Calculated properties

r²SCAN run on Sc3Se4(0001) slab in #166 finished: surface energy = 0.04 J/m2
r²SCAN run on rhombohedral GeTe(11-20) slab finished: surface energy = 0.34 J/m2
r²SCAN run on CuRhTe2(01-11) slab in #164 finished: work function = 4.70 eV
r²SCAN+rVV10 run on LaY5Te4(10-14) slab in #166 finished: surface energy = 0.75 J/m2